DFT results

Formula; Symmetry; Case; Functional; Remark; Specific surface energy [J/m²]; measured
MoSi3C4; #156; (11-20) surface plane, 4.6 Å thick layer; PET-OMat-S (machine-learned potential); -; 2.22; -
vanadium platinum silicide (VPtSi); #216; (1 1 0) surface plane, 10.2 Å thick layer; PBEsol; doubtful; 1.92; -
niobium oxide (Nb2O5); #59; (0 1 0) surface plane, 19.3 Å thick layer; PW91; doubtful: it includes the strain energy of another functional's geometry; 0.63; -
gallium aluminum nitride (Ga5AlN6); #157; (10-10) surface plane, 4.8 Å thick layer; PBEsol+D3(BJ); doubtful: it includes the strain energy of another functional's geometry; 2.44; -
rutile GeO2; #136; (0 0 1) surface plane, 7.2 Å thick layer; r2SCAN; doubtful: it includes the strain energy of another functional's geometry; 2.51; -
TlPb; R-3m; (11-20) surface, 6.9 Å film; LDA; -; 0.48; -
CrSb2; Pnnm; (001) surface, 7.8 Å film; PBEsol; not the ground state; 0.99; -
GeSiO4; #31; (1 0 0) surface plane, 4.2 Å thick layer; PET-OMAD-S (machine-learned potential); -; 2.32; -
ferroelectric orthorhombic HfO2; -; (1 0 0) surface plane, 5.2 Å thick layer; rSCAN; doubtful: it includes the strain energy of another functional's geometry; 1.48; -
TiSiC2; R3m; (11-20) surface, 6.3 Å film; PET-MAD-S 1.6+D3(BJ) (machine-learned potential); -; 2.37; -
tantalum niobium carbide (TaNbC2); #123; (1 1 0) surface plane, 4.4 Å thick layer; PBEsol; doubtful: it includes the strain energy of another functional's geometry; 2.07; -
Au3CuSn4 intermetallic; #12; (1 0 0) surface plane, 5.4 Å thick layer; PBEsol; -; 1.00; -
zinc-blende InP; #216; (1 1 0) surface plane, 12.6 Å thick layer; PET-OMat-S (machine-learned potential); -; 0.58; surface energy = 0.86 J/m² (single crystal, (110) face, indentation bend fracture)
Cd2SSe; #31; (1 0 0) surface plane, 6.2 Å thick layer; PET-OMAD-S (machine-learned potential); -; 0.36; -
GaAlN2; P3m1; (11-20) surface, 9.4 Å film; PBEsol; -; 2.12; -
CoSbS; P213; (001) surface, 8.6 Å film; PET-OMat-S (machine-learned potential); -; 0.77; -
rock-salt CaS; -; (1 1 0) surface plane, 10.0 Å thick layer; PBEsol; -; 1.03; -
Ba2TiMnSb4; I-4m2; (100) surface, 8.9 Å film; PBE; doubtful; 0.48; -
WC-type MoN; P-6m2; (11-20) surface, 7.2 Å film; r2SCAN; doubtful: it includes the strain energy of another functional's geometry; 2.10; -
sodium bismuth sulfide (NaBiS2); #166; (11-20) surface plane, 4.1 Å thick layer; PET-OMAD-S (machine-learned potential); -; 0.32; -
lithium barium phosphide (Li4BaP2); #141; (1 1 0) surface plane, 8.2 Å thick layer; vdW-DF-cx; doubtful: it includes the strain energy of another functional's geometry; 0.95; -
magnesium zinc oxide (Mg3ZnO4); #166; (11-20) surface plane, 7.5 Å thick layer; MACE-MPA-0+D3(BJ) (machine-learned potential); -; 2.38; -
CsGaS2-mC16; C2/c; (001) surface, 8.3 Å film; vdW-DF-cx; doubtful: it includes the strain energy of another functional's geometry; 0.48; -
wurtzite ZnS; -; (11-20) surface plane, 7.7 Å thick layer; vdW-DF2; -; 0.49; -
CsCl-type MgSc; -; (1 1 0) surface plane, 7.6 Å thick layer; WC; doubtful: it includes the strain energy of another functional's geometry; 1.16; -
actinium hydride (AcH2); #225; (1 1 1) surface plane, 16.9 Å thick layer; MACE-MPA-0 (machine-learned potential); -; 0.55; -
Ta2AsP; #44; (0 1 0) surface plane, 8.5 Å thick layer; PBE; -; 2.56; -
YNbPd intermetallic; #107; (1 1 0) surface plane, 9.1 Å thick layer; PBE; doubtful: it includes the strain energy of another functional's geometry; 1.27; -
palladium bismuth antimonide (PdBiSb); #2; (0 0 1) surface plane, 12.6 Å thick layer; PET-OMat-S (machine-learned potential); -; 0.26; -
NiCu2 intermetallic; #12; (1 0 0) surface plane, 3.8 Å thick layer; LDA; doubtful: it includes the strain energy of another functional's geometry; 2.74; -
GeSiCSn; #156; (11-20) surface plane, 7.4 Å thick layer; PBEsol; -; 0.92; -
tantalum niobium phosphide (TaNbP2); #7; (0 1 0) surface plane, 4.7 Å thick layer; WC; doubtful: it includes the strain energy of another functional's geometry; 2.34; -